Task: estimate the r2SCAN+rVV10 result for Mo1 Se2 (P31m, trigonal).
Answer: wavenumber of the softest optical phonon 72 cm-1 and top of the phonon spectrum at Γ with the LO–TO correction applied 350 cm-1